DFT results

- monoclinic HfO₂, V(O)-Zr(Hf) pair, charge +1, spin 1/2, on the O site with 3 Hf at a mean 2.08 Å, about C1 symmetry, nucleus: Hf with 6 O at 2.03 to 2.16 Å, 4.1 Å from the atom with the most spin: HSE06 (remark: the isotropic part lacks core polarization) Hf-177 isotropic HFCC 91.8 MHz, ¹⁷⁷Hf dipolar HFC A_dip (A∥ = A_iso + 2A_dip) 8.12 MHz